Calculated properties

According to GFN1-xTB (tight binding), orthorhombic AlB₅P₆ [Amm2] (at 6 GPa) has an average volume per atom of 14.8 Å3/atom. According to CHGNet 0.3.0 (machine-learned potential), tetragonal SnHfTe₄ [I4̄] (-2.4% biaxial strain in the (001) plane) (remark: doubtful: it relaxed to a cell whose proportions differ from the given one's by over 8%) has a strain energy of 2.061 meV per atom and an average of the two in-plane principal stresses (tension taken as positive) of -0.298 GPa. According to LDA, monoclinic Ru₂PS₂Br [P2₁] (remark: doubtful: the average over energy may be far from the value at the Fermi level itself, and can even change the other way) has a DOS near EF (about ±0.4 eV) of 0.205 states/eV per atom. According to HSE06@PBE, rhombohedral NbLiS₃ [R3c] has a theoretical min. direct gap of 1.888 eV. At the rev-vdW-DF2 level, rhombohedral GeSb₂S₂Te₂ [R3m] (at 6 GPa) shows an average volume per atom of 23.6 Å3/atom. At the r2SCAN level, TaWS4 [Cm] (remark: doubtful: the average over energy may be far from the value at the Fermi level itself, and can even change the other way) shows a DOS near EF (about ±0.4 eV) of 0.284 states/eV per atom. At the MACE-MPA-0 (machine-learned potential) level, cubic Co₂P (dicobalt phosphide) [Fm3̄m] shows an isotropic aggregate VP of 6.862 km s⁻¹, a S-wave velocity of the polycrystalline material of 3.723 km s⁻¹ and a Debye temperature (elastic) of 550.2 K. At the PBE level, monoclinic AlIn₅P₂As₄ [Pm] (-2.4% biaxial strain in the (001) plane, other dimensions held) shows an average nearest-neighbor distance ⟨dNN⟩ of 2.531 Å, a shortest As nearest-neighbour distance of 2.460 Å and a longest As–neighbour distance in the first coordination sphere of 2.641 Å. According to r2SCAN, orthorhombic In₂Ag₉Au [Cmmm] (+0.8% uniaxial strain along [100]) has a theoretical band-gap energy of 0.00 eV. According to HSE06@PBE, orthorhombic AlTaO₄ (aluminum orthotantalate) [Cmmm] (+2% biaxial strain in the (100) plane) has a theoretical band-gap energy of 3.86 eV. According to PBEsol, orthorhombic Ni₁₂PdFeMn₂ [Pmmm] has a DOS near EF (about ±0.4 eV) of 1.155 states/eV per atom, a spin polarisation in the vicinity of the Fermi level of -25.19 % and a maximum site-projected spin moment of 3.139 μB. According to PBEsol, hexagonal close-packed thulium (-2% uniaxial strain along [11-20]) has a magnetization M of 1.09 Bohr magnetons per atom. When unstrained Tm (P63/mmc) is measured, the saturation moment per atom is 7.14 μB. At the PBEsol level, tetragonal Co₂IrAg [P4/mmm] shows a DOS near EF (about ±0.2 eV) of 1.217 states/eV per atom, a mean Fermi velocity ⟨vF⟩ of 3.138 10⁵ m/s, a spin polarisation in the vicinity of the Fermi level of -54.50 %, a maximum site-projected spin moment of 1.815 μB, a free-carrier plasma energy averaged over all directions of 6.340 eV and an in-plane Drude plasma frequency of 6.234 eV. According to PBEsol, monoclinic SnSrO₂ [P2₁/m] (+2.25% shear strain between [001] and [010]) has an average nearest-neighbor distance ⟨dNN⟩ of 2.148 Å, a shortest Sn nearest-neighbour distance of 2.038 Å and a longest Sn–neighbour distance in the first coordination sphere of 2.273 Å. According to PBE, tetragonal LiNiO₂ (lithium nickel dioxide) [P4/mmm] (+0.75% biaxial strain in the (110) plane) (remark: doubtful) has a (110) out-of-plane strain of -0.625 %. According to r2SCAN, tetragonal ordered Ba₀.₅Sr₀.₅TiO₃ [I4mm] (-1.2% biaxial strain in the (001) plane) has a strain energy of 3.788 meV per atom and an average of the two in-plane principal stresses (tension taken as positive) of -3.960 GPa.